Calculated properties

formula, symmetry, method, result, experiment
pyrargyrite (Ag3SbS3), -, DFT (PBE), density 5.41 g/cm3; energy above the lowest-energy combination of other phases 2 meV per atom; cohesive energy 2.92 eV per atom, "density = 5.85 g/cm³ (pyrargyrite, pure mineral)"
FeCo3Pt, R3m, r2SCAN meta-GGA, density 11.61 g/cm3; energy above the lowest-energy combination of other phases 63 meV per atom; cohesive energy 5.02 eV per atom; DOS(E_F) 0.50 per eV per atom, -
rubidium copper cobalt fluoride RbCuCoF7, Pc, r²SCAN+U, density 4.19 g/cm3, -
double perovskite La2CoRuO6, -, r²SCAN+U, density 7.08 g/cm3; energy above the lowest-energy combination of other phases -27 meV per atom, -
NaCaAs, P-62m, r²SCAN+rVV10, density 3.19 g/cm3; energy above the lowest-energy combination of other phases 6 meV per atom; cohesive energy 3.17 eV per atom, -
Ce-Ni-Al compound CeNi2Al5, Immm, r2SCAN meta-GGA, density 4.89 g/cm3; cohesive energy 4.52 eV per atom; DOS(E_F) 0.50 per eV per atom, -
LaCCl, C2/m, r²SCAN+rVV10, density 4.46 g/cm3; energy above the lowest-energy combination of other phases 33 meV per atom; cohesive energy 5.96 eV per atom; DOS(E_F) 0.34 per eV per atom, -
Ni4Ga3Al, R3, DFT (PBE), density 7.74 g/cm3; energy above the lowest-energy combination of other phases 6 meV per atom; cohesive energy 4.25 eV per atom; DOS(E_F) 0.36 per eV per atom, -